Simulation summary

hydroxylated (-111) face of monoclinic-phase HfO2 bearing 2.3 terminal and 2.3 bridging OH groups per square nanometer, N atom (in C12H30HfN3; bonded to 2 C and Hf) of the adsorbed product of the step O-H* + Hf(NEt2)4 → O-Hf(NEt2)3* + HNEt2, surface coverage 0.76 nm⁻² by HSE06 ΔSCF on r2SCAN+rVV10 geometries (remark: not checked against measurements; the product may have lower forms) => core-level N 1s binding-energy shift (relative to N bonded to 2 C and Hf in gaseous Hf(NEt2)4) -0.09 eV